DFT results

According to r2SCAN+rVV10, Zr2Se3S [Pmn21] (at 600 K) has a cubic forces at classical thermal displacements percent of harmonic of 25, a four phonon percent of heat carrying phonons scattering of 14 and a tunnelling percent of conductivity of 6.